* NbWO4 in I41md: r²SCAN a-axis lattice constant 6.926 angstrom, length of lattice vector c 5.719 angstrom, ρ 8.249 g cm⁻³, average nearest-neighbor distance 1.993 angstrom, shortest interatomic distance 1.931 angstrom